| crystal | space group | case | method | result |
|---|---|---|---|---|
| CoFe3PtNi3 | Cm | - | SevenNet-0 (machine-learned potential) | volume per atom 11.6 Å³/atom |
| NiAl₅ | - | slab cut parallel to the (110) plane, thickness of about 8 Å, with substitution of the outermost Al by Co | HSE06 | calculated bandgap energy 0.00 eV |